Crystal & Symmetry & System & Theory & Near-Fermi-level density of states (DOS, window half-width ≈ 0.2 eV) [states/eV per atom] & Mean Fermi velocity ⟨v_F⟩ [10⁵ m/s] \\
\hline
InGeTe2 & R-3m, #166 & -1% uniaxial strain along [1-100] & LDA (VWN) & 0.434 & 7.204 \\